DFT results

Within r²SCAN+SOC, CsRbSnS₃ in No. 12 is found to have a hole-band spin splitting of 0.00 meV, a valence-band spin-splitting coefficient α of 0.00 eV Å, a spin-splitting energy ΔE (CB) of 0.00 meV and a SOC-induced spin-splitting parameter α (conduction band) of 0.00 eV Å.